compound & case & functional & remark & minimum Ti-Ru distance [Å] & minimum Ti-Al distance [Å] & net Bader charge of the Ti solute atom [e] & GB expansion along the plane normal, referenced to the clean GB [Å] \\
\hline
Ti substituting for Al at the Σ3 (111)[1-10] symmetric tilt grain boundary in CsCl-type RuAl & 6.49 solute atoms per nm² & r2SCAN meta-GGA & the solute's site lies off the boundary plane & 2.57 & 3.00 & 1.45 & 0.07 \\